DFT results

Formula & Space group & Case & Method & Result \\
\hline
AlB$_{2}$P$_{2}$As & Imm2 & under biaxial strain of +1% in the (100) plane, other dimensions fixed & PBEsol & energy relative to the unstrained structure 2.880 meV/atom; average in-plane stress (σ$_{xx}$ + σ$_{yy}$)/2 (tensile > 0) 3.108 GPa \\
LiAg$_{2}$SbS$_{4}$ & I-4 & [110] axis strained uniaxially by -1% & r2SCAN & energy relative to the unstrained structure 0.319 meV/atom; uniaxial stress (tension positive) -0.450 GPa \\